Simulation summary

Within DFT (PBEsol), a (010) film of Sr2PtI (about 9 Å thick (on the ordered crystal's own axes), with Cl for the outermost I) is found to have a mean distance to the nearest neighbour of 2.951 Å, a height between the outermost atoms of 6.770 Å and a distance from a replaced site to the nearest atom of the rest of the film of 2.927 Å.